DFT results

formula, space group, method, result
Cu₂Pd₅V, "I4/mmm, No. 139", r2SCAN meta-GGA, density of states at the Fermi energy 0.63 per eV per atom
V₂PaCsO₇, "P4/mmm, No. 123", r2SCAN shifted to the HSE06 gap, long-wavelength index of refraction 2.25; optical permittivity ε_opt 5.07; refractive index at 589 nm 2.45; long-wavelength Δn 0.077; birefringence at a wavelength of 589 nm 0.027; lowest photon energy with direct absorption coefficient α_dir ≥ 1 μm⁻¹ 2.48 eV